First-principles data

Sr2RuTiO6 (P4/mmm), +1.6% biaxial strain in the (001) plane | GGA-PBE | electronic density of states near the Fermi level (within about 0.2 eV): 0.375 states/eV per atom | spin polarization around the Fermi energy: 17.45 % | E(ε) − E(0): 6.412 meV/atom | mean in-plane stress (negative in compression): 5.286 GPa
Cu3AsSe4 (I-42m) | GGA-PBEsol | electronic density of states near the Fermi level (within about 0.2 eV): 0.327 states/eV per atom
cubic Si4GeC3 (P-43m) | revTPSS (remark: doubtful) | electronic density of states near the Fermi level (within about 0.2 eV): 0.124 states/eV per atom
monoclinic CoNiGeSi (P21), +1% [010] uniaxial strain | GGA-PBEsol | electronic density of states near the Fermi level (within about 0.2 eV): 0.451 states/eV per atom | E(ε) − E(0): 0.731 meV/atom | applied uniaxial stress (σ > 0 for tension): 1.868 GPa